Calculated properties

When Zr2Rh (Pnma) is calculated with r²SCAN, the mean Bader basin volume (Zr) is 16.2 Å³ and the mean Bader basin volume (Rh) is 28.4 Å³.
When monoclinic ReRbO3S (No. 14) is calculated with r2SCAN shifted to the HSE06 gap, the onset of direct absorption at 1 per μm is 3.87 eV, the computed onset above band gap is 0.00 eV, the onset of direct absorption at 10 per μm is 3.97 eV, the direct absorption at 589 nm is 0.00 per μm and the efficiency of an ideal solar cell 0.5 μm thick by direct absorption is 0.1 %.
When La6AuTe5 (C2/m) is calculated with r2SCAN+rVV10, the mean Bader charge (La) is 1.53 e, the mean Bader charge (Au) is -2.10 e and the mean Bader charge (Te) is -1.42 e.
When orthorhombic Sc5PS4 (No. 71) is calculated with r²SCAN, the unscreened plasma energy of free electrons is 5.75 eV, the least unscreened plasma energy over polarisations is 5.58 eV, the lowest plasmon is 2.26 eV, the width of clear window above plasmon is 0.00 eV, the plasmonic quality −ε1/ε2 at 633 nm is 1.1 and the sunlight absorbed by an opaque piece is 38 %.